First-principles data

compound, space group, system, theory, remark, defect formation energy [eV]
TiRu6Al5, "I4/mmm, #139", "neutral ruthenium vacancy (next to 6 Al and 2 Ti), 24-atom simulation cell, with respect to the elemental phases", PET-MAD-S 1.6 (machine-learned potential), -, 1.65
CoIn8, "P31m, #157", "neutral indium vacancy (next to 2 Co and 8 In), In-rich environment, 27 atoms per supercell", HSE, doubtful: it includes the strain energy of another functional's geometry, 0.89
AgHg2I5, "P1, #1", "neutral native iodine interstitial, 32-atom simulation cell, with respect to the elemental phases", GGA-PBEsol, -, 0.23
Ba2AgIn3Sn4, "P-4m2, #115", "neutral silver antisite on the indium site (5-fold site), 30-atom simulation cell, with respect to the elemental phases", GGA-PBEsol, doubtful, -0.46
Sc4RuCu2Zn, "R-3m, #166", "neutral copper antisite on the ruthenium site, 32-atom simulation cell, with respect to the elemental phases", LDA, doubtful: it includes the strain energy of another functional's geometry, 0.94
LiZrNiIn, "F-43m, #216", "neutral nickel antisite on the indium site, 32-atom simulation cell, with respect to the elemental phases", MACE-MPA-0 (machine-learned potential), -, 1.89
Ta5W6Mo, "Immm, #71", "neutral tungsten vacancy (next to 2 Mo and 6 Ta), 24-atom simulation cell, with respect to the elemental phases", HSE, doubtful: it includes the strain energy of another functional's geometry, 3.86
Sn2S3Se, P3m1, "neutral Kr interstitial, 24-atom cell, from the pure elements", LAK, doubtful: it includes the strain energy of another functional's geometry, 3.58
Ti2Mo8Ge3Si3, "P1, #1", "neutral titanium vacancy, 32-atom simulation cell, with respect to the elemental phases", r2SCAN+SOC, doubtful: it includes the strain energy of another functional's geometry, 2.29
Hf3Ta2NbC6, "P-3m1, #164", "neutral tantalum antisite on the hafnium site (site 2 of 2), 36-atom simulation cell, with respect to the elemental phases", r²SCAN, -, 0.89
InAl4P4Sb, "R3m, #160", "neutral phosphorus antisite on the indium site, 40-atom simulation cell, with respect to the elemental phases", GGA-PBEsol, -, 1.73
Ta4Nb3W, "P4/mmm, #123", "neutral niobium antisite on the tantalum site (14-fold site), 32-atom simulation cell, with respect to the elemental phases", PET-OMat-S (machine-learned potential), -, 0.06
Ga2Al3As4Sb, Imm2, "neutral As-on-Al antisite (site 1 of 3), 30-atom cell, from the pure elements", PET-MAD-S 1.6 (machine-learned potential), -, 2.57
Sr2Au3Zn4Sn, P-4m2, "neutral Zn vacancy (site 2 of 3), 30-atom cell, from the pure elements", PET-OMat-S (machine-learned potential), -, 0.80
In5GaAl2As8, Pm, "neutral In interstitial, 32-atom cell, from the pure elements", r²SCAN, doubtful, 2.51
ordered Ta0.5Nb0.5Co2, "P-6m2, #187", "neutral cobalt vacancy (site 3 of 3), 36-atom simulation cell, with respect to the elemental phases", r²SCAN, -, 2.19
LiFePb2O6, "R3, #146", "neutral oxygen vacancy (next to 1 Fe and 1 Li), 40-atom simulation cell, with respect to the elemental phases", BEEF-vdW, doubtful: it includes the strain energy of another functional's geometry, 1.19
L21 CeCu2In, -, "neutral copper antisite on the cerium site, 32-atom simulation cell, with respect to the elemental phases", BEEF-vdW, doubtful: it includes the strain energy of another functional's geometry, 1.45
In2Ga5As6Sb, "Imm2, #44", "neutral arsenic vacancy (site 6 of 6), 28-atom simulation cell, with respect to the elemental phases", LDA, doubtful: it includes the strain energy of another functional's geometry, 2.83
Sc2PdGa3, "P6_3/mmc, #194", "neutral gallium vacancy, 36-atom simulation cell, with respect to the elemental phases", PET-OMAD-S (machine-learned potential), -, 1.64
LiCuAl2Se4, I-4, "neutral Li vacancy, 64-atom cell, from the pure elements", r²SCAN, -, 2.86
CaScSe2, "P4/nmm, #129", "neutral scandium antisite on the selenium site (next to 1 Ca and 5 Sc), 32-atom simulation cell, with respect to the elemental phases", rMS-RPBEl, doubtful: it includes the strain energy of another functional's geometry, 6.48
TaW3S7Se, "Pm, #6", "neutral tungsten vacancy (next to 4 S and 2 Se), 24-atom simulation cell, with respect to the elemental phases", PET-MAD-S 1.6 (machine-learned potential), doubtful: it includes the strain energy of another functional's geometry, 4.98
VPt4Pd2, "C2/m, #12", "neutral vanadium antisite on the platinum site (next to 3 Pd, 8 Pt and 1 V), 28-atom simulation cell, with respect to the elemental phases", SG4, doubtful: it includes the strain energy of another functional's geometry, -1.07
In4Ga3AlP8, Pm, "neutral In vacancy (site 1 of 4), 32-atom cell, from the pure elements", GGA-PBEsol, doubtful, 3.74
KNa2SbCl6, "R3, #146", "neutral native chlorine interstitial, 30-atom simulation cell, with respect to the elemental phases", GGA-PBEsol, -, 0.49
V5GaGe2, "C2/c, #15", "neutral germanium antisite on the vanadium site (6-fold site), 32-atom simulation cell, with respect to the elemental phases", GGA-PBEsol, -, 1.60
PtAu3, "Pmm2, #25", "neutral gold vacancy (site 1 of 3), Pt-rich environment, 32 atoms per supercell", HSE, doubtful: it includes the strain energy of another functional's geometry, 0.55
Zr2AgZn6, P6/mmm, "neutral Zr vacancy, 27-atom cell, from the pure elements", TPSS, doubtful: it includes the strain energy of another functional's geometry, 2.68
Ti6ZnBi, "P-6m2, #187", "neutral titanium vacancy (site 2 of 2), 24-atom simulation cell, with respect to the elemental phases", r²SCAN, -, 1.45
FrRbSb3, "Fmmm, #69", "neutral rubidium antisite on the francium site, 30-atom simulation cell, with respect to the elemental phases", SCAN+rVV10, doubtful: it includes the strain energy of another functional's geometry, 0.11
Cs2SrMgBi2, "P-4m2, #115", "neutral cesium vacancy, 24-atom simulation cell, with respect to the elemental phases", HSE, doubtful: it includes the strain energy of another functional's geometry, 2.18